| Formula | Space group | Case | Method | Remark | E_surf [J/m^2] |
|---|---|---|---|---|---|
| monoclinic Y2Zr2N3 (0 0 1) | C2/m | 11.1 Å film | r2SCAN+D3(BJ)-ATM+SOC | doubtful: it includes the strain energy of another functional's geometry | 2.0 |
| tetragonal Zr2O (0 0 1) | P42/mnm | 4.9 Å film | DFT-r2SCAN | - | 1.8 |